compound	symmetry	system	measured	functional	result
rock-salt NaF	Fm-3m	-1.6% biaxial strain parallel to (001)	unstrained NaF (Fm-3m): band gap = 11.5 eV (approximate value)	GW (G0W0@LDA)	calculated electronic band gap 11.3 eV
monoclinic magnesium zinc tin oxide (Mg2ZnSnO4)	C2/m	-	-	HSE06+BSE	ground-state direct-exciton binding energy 0.475 eV; lowest optically allowed excitonic transition energy 1.321 eV; onset energy of strong light absorption (abs. coeff. 10/μm) 1.190 eV